First-principles data

Q: What does PBEsol give for the (010) surface of Sc6GeTe5 (C2/m) (18.3 Å film)?
A: The surface formation energy is 0.71 J/m².

Task: estimate the r2SCAN result for the (010) VWGeSi$_3$ surface (Amm2, #38) (slab thickness = 9.0 Å) (remark: doubtful: it includes the strain energy of another functional's geometry).
Answer: surface formation energy 2.12 J/m²